DFT results

Within r2SCAN+rVV10, the reaction [C4H9S]* + Hf(NMe2)4 → NMe2* + [C4H9S]Hf(NMe2)3 (Hf(NMe2)4 = tetrakis(dimethylamido)hafnium) at a full inhibitor layer of butanethiol (bound by BuSH → C4H9S* + H*; 4.4 per nm²), less one molecule per cell, on bare NiSi(010), in the setting Pnma, whose b is the shortest axis (1.13 nm² cell) (remark: not checked against measurements; crowded by its periodic images; from a constrained structure, not a true saddle; the reference layer relaxed to a lower form; the slab has a lower form) is found to have a transition-state energy relative to the adsorbed state of 1.80 eV.

H2 adsorbed on amorphous Al2O3 with 7.2 OH per nm², carrying the product of O-H* + Ru(acac)2(CO)2 → O-Ru(acac)(CO)2* + Hacac (in-plane cell area 2.22 nm², pressure of the gas 10 Pa) was studied in transition-state theory on optB88-vdW//r2SCAN+rVV10 (remark: not checked against measurements; one patch of a glass that a learned potential made; the slab has a lower form), where its log10 of the equilibrium fractional coverage by the intact molecule at 250 °C, ignoring reactions equals -5.4.

Within r2SCAN+rVV10, the reaction HfCp(NMe2)3 → C11H22HfN3* + H* (by C-H scission; HfCp(NMe2)3 = (cyclopentadienyl)tris(dimethylamido)hafnium) on bare Cu(100) slab (supercell area of 1.01 nm²) (remark: not checked against measurements) is found to have an adsorbed-product state energy with respect to the isolated reactants of -1.42 eV.

Within transition-state theory on rev-vdW-DF2//r2SCAN+rVV10, the reaction [C2H5O]* + Hf(NEtMe)4 → NEtMe* + [C2H5O]Hf(NEtMe)3 (Hf(NEtMe)4 = tetrakis(ethylmethylamido)hafnium) at a full inhibitor layer of ethanol (bound by EtOH + OH* → C2H5O* + H2O; 5.9 per nm²), less one molecule per cell, on a-HfO2 (6.7 OH/nm²) (in-plane cell area 1.19 nm², pressure of the gas 10 Pa) (remark: not checked against measurements; one patch of a glass that a learned potential made; the separated products may be too high; with estimated vibrations) is found to have an Arrhenius activation energy for product desorption into the gas phase at 250 °C of 0.70 eV and a log10 of the first-order rate constant for desorption of the gaseous product in s⁻¹ at 250 °C of 12.6.